First-principles data

Task: estimate the r²SCAN+U result for VCr<sub>2</sub>InO<sub>6</sub> [R3] (at T = 600 K).
Answer: median free path (heat carriers) 37 nm, median speed (heat carriers) 3.7 km/s and median lifetime (heat carriers) 8.3 ps

Task: estimate the r2SCAN result for Be<sub>8</sub>Na<sub>5</sub>RbO<sub>11</sub> [P-1] (at T = 300 K).
Answer: median free path (heat carriers) 1.2 nm, median speed (heat carriers) 2.0 km/s and median lifetime (heat carriers) 0.67 ps

Q: What does r²SCAN+rVV10 give for ThMnTe<sub>3</sub> [Cmcm] (at T = 300 K)?
A: The median free path (heat carriers) is 10 nm, the median speed (heat carriers) is 1.7 km/s and the median lifetime (heat carriers) is 6.2 ps.

Q: What does r²SCAN+rVV10 give for BiAgSrSe<sub>3</sub> [P2<sub>1</sub>/m] (at T = 300 K)?
A: The median free path (heat carriers) is 22 nm, the median speed (heat carriers) is 1.6 km/s and the median lifetime (heat carriers) is 12 ps.

Q: What does r2SCAN give for wurtzite cadmium(II) oxide [P6<sub>3</sub>mc] (at T = 300 K)?
A: The median free path (heat carriers) is 26 nm, the median speed (heat carriers) is 1.9 km/s and the median lifetime (heat carriers) is 13 ps.

Q: What does r²SCAN+rVV10 give for Rh<sub>2</sub>Te<sub>2</sub>IBr [Cm] (at T = 600 K)?
A: The median free path (heat carriers) is 19 nm, the median speed (heat carriers) is 1.9 km/s and the median lifetime (heat carriers) is 8.6 ps.

Q: What does r2SCAN give for CdBiS<sub>2</sub>Br [C2/m] (at T = 300 K)?
A: The median free path (heat carriers) is 8.3 nm, the median speed (heat carriers) is 1.5 km/s and the median lifetime (heat carriers) is 6.4 ps.

Q: What does r2SCAN give for CuAg<sub>2</sub>AsS<sub>4</sub> [I-4] (at T = 300 K)?
A: The median free path (heat carriers) is 2.4 nm, the median speed (heat carriers) is 1.4 km/s and the median lifetime (heat carriers) is 2.3 ps.

Task: estimate the r2SCAN result for VZrO<sub>4</sub>F [C2/m] (at T = 300 K).
Answer: median free path (heat carriers) 4.8 nm, median speed (heat carriers) 3.1 km/s and median lifetime (heat carriers) 1.5 ps

Q: What does r²SCAN+rVV10 give for InCl3 [C2/m] (at 600 K)?
A: The median free path (heat carriers) is 10 nm, the median speed (heat carriers) is 1.8 km/s and the median lifetime (heat carriers) is 5.2 ps.

Task: estimate the r2SCAN result for Zr<sub>2</sub>Ac<sub>2</sub>O<sub>7</sub> [Fd-3m] (at T = 600 K).
Answer: median free path (heat carriers) 8.2 nm, median speed (heat carriers) 2.4 km/s and median lifetime (heat carriers) 2.7 ps

Q: What does r²SCAN+U give for SrMo<sub>3</sub>O<sub>14</sub>P<sub>2</sub> [P2<sub>1</sub>/m] (at T = 300 K)?
A: The median free path (heat carriers) is 15 nm, the median speed (heat carriers) is 2.5 km/s and the median lifetime (heat carriers) is 5.6 ps.

Task: estimate the r2SCAN result for Pr<sub>4</sub>Na<sub>2</sub>O<sub>2</sub>Cl<sub>9</sub> [P2<sub>1</sub>/m] (at T = 300 K).
Answer: median free path (heat carriers) 6.0 nm, median speed (heat carriers) 1.9 km/s and median lifetime (heat carriers) 3.2 ps

Q: What does r²SCAN+rVV10 give for Sr<sub>2</sub>BaAs<sub>2</sub> [P-3m1] (at T = 600 K)?
A: The median free path (heat carriers) is 10 nm, the median speed (heat carriers) is 2.2 km/s and the median lifetime (heat carriers) is 4.3 ps.

Task: estimate the r2SCAN result for V<sub>2</sub>PdO<sub>6</sub> [C2/c] (at T = 300 K).
Answer: median free path (heat carriers) 9.0 nm, median speed (heat carriers) 2.7 km/s and median lifetime (heat carriers) 3.5 ps

Task: estimate the r²SCAN+rVV10 result for MoW<sub>3</sub>S<sub>8</sub> [P-6m2] (at T = 600 K).
Answer: median free path (heat carriers) 170 nm, median speed (heat carriers) 3.0 km/s and median lifetime (heat carriers) 38 ps